Computed values

We ran transition-state theory on HSE06-D3(BJ)//r²SCAN+rVV10 on the reaction [C2H5O]* + HfCl4 → Cl* + [C2H5O]HfCl3 at a full inhibitor layer of ethanol (bound by EtOH + OH* → C2H5O* + H2O; 3.4 per nm²), less one molecule per cell, on amorphous MoO3, OH coverage 4.1 nm⁻² (native MoOx model) (1.46 nm² cell, gas at 10 Pa) (remark: not checked against measurements; in the adsorbed product the ligand only bridges to the surface; one patch of a glass that a learned potential made; other bonds change too; with estimated vibrations) and found that its E_a for desorption of the gaseous product (Arrhenius, 250 °C) is 1.54 eV and its log10 k_des (k_des in s⁻¹) for the gaseous product at 250 °C is 4.8. When the reaction CCTBA → Co2(CO)5(C6H10)* + CO (CCTBA = dicobalt hexacarbonyl tert-butylacetylene) on amorphous Si3N4 with 4.3 NH2 and 4.3 NH per nm² (1.16 nm² cell, gas at 10 Pa) is calculated with transition-state theory on ωB97M-V//r²SCAN+rVV10 (remark: not checked against measurements; a lower, reacted state exists; its edge-sharing tetrahedra may be unusually reactive; its electronic state is in doubt; one patch of a glass that a learned potential made; the reference surface relaxed to a lower form; the slab has a lower form), the E_a for desorption of the gaseous product (Arrhenius, 250 °C) is 0.16 eV and the log10 k_des (k_des in s⁻¹) for the gaseous product at 250 °C is 12.4. When the reaction C5H7N2* + H2 → IMe + H* at a full inhibitor layer of 1,3-dimethylimidazol-2-ylidene (bound by IMe → C5H7N2* + ½ H2; 3.4 per nm²) on bare TiN(100) (1.78 nm² cell, gas at 10 Pa) is calculated with transition-state theory on optB88-vdW//r²SCAN+rVV10 (remark: r2SCAN+rVV10 missed its lab check on layers' densities and losses), the E_a for desorption of the gaseous product (Arrhenius, 250 °C) is 1.67 eV and the log10 k_des (k_des in s⁻¹) for the gaseous product at 250 °C is 3.1. We ran transition-state theory on HSE06-D3(BJ)//r²SCAN+rVV10 on the reaction O-H* + ZnEt2 → O-ZnEt* + C2H6 (ZnEt2 = diethylzinc) on amorphous HfO2 with 6.7 OH per nm² (1.19 nm² cell, gas at 10 Pa) (remark: not checked against measurements; one patch of a glass that a learned potential made) and found that its E_a for desorption of the gaseous product (Arrhenius, 250 °C) is 0.19 eV and its log10 k_des (k_des in s⁻¹) for the gaseous product at 250 °C is 12.7.